{"formula": "film of antimony(01-15) on gallium fluoride (0001)", "xc": "r2SCAN+rVV10", "remark": "this method failed a lab check: work of separation", "ideal work of separation [J/m2]": 0.33}